According to r2SCAN, NaAlTe₂ in #12 has a volume of 36.3 Å³/atom.